Computed values

formula, space group, system, method, remark, ionization energy [eV]
hexagonal ZnMoN2, P63/mmc, "(11-20) surface plane, slab thickness = 4.3 Å", HISS, -, 4.9
Ga2AlN2As, Imm2, "(100) surface, 3.4 Å film", GGA-PBEsol, -, 3.8
rhombohedral In2Te3, R-3c, "(10-11) surface plane, slab thickness = 9.2 Å", r²SCAN, -, 5.6
orthorhombic Ba2SrCl6, Immm, "(110) surface plane, slab thickness = 8.2 Å", r²SCAN, -, 7.4
orthorhombic BaNiO2, Cmcm, "(100) surface plane, slab thickness = 11.3 Å", HSE, -, 4.2
orthorhombic Ag2AlF5, Immm, "(100) surface plane, slab thickness = 9.2 Å", GGA-PBEsol, -, 6.1
triclinic Bi3Sb3S2Te7, P1, "2D slab, 2 monolayers", optB86b-vdW, doubtful, 5.0
MgZnTe2, I-42d, "(110) surface, 11.1 Å film", r2SCAN+rVV10, -, 5.7
tetragonal InGaBi2, I-42d, "(110) surface plane, slab thickness = 9.2 Å", LDA, -, 4.2
orthorhombic SrCaZnAs2, Cmc21, "(010) surface plane, slab thickness = 8.2 Å", vdW-DF3-opt2, -, 2.9
rhombohedral SrGe2As2, R-3m, "2D slab, 1L", rev-vdW-DF2, -, 4.6
orthorhombic RbPS3, Immm, "(110) surface plane, slab thickness = 16.1 Å", r²SCAN, -, 5.4
cubic CaYAuSn, F-43m, "(110) surface plane, slab thickness = 5.2 Å", r2SCAN+SOC, -, 3.4
orthorhombic CuBiSF2, Cmcm, "(110) surface plane, slab thickness = 11.0 Å", HISS+SOC, -, 7.0
orthorhombic Cu2SiTe3, Imm2, "(100) surface plane, slab thickness = 4.2 Å", r2SCAN+SOC, -, 4.7
cubic K3ReH6, Fm-3m, "(110) surface plane, slab thickness = 6.0 Å", PBEsol+SOC, -, 2.1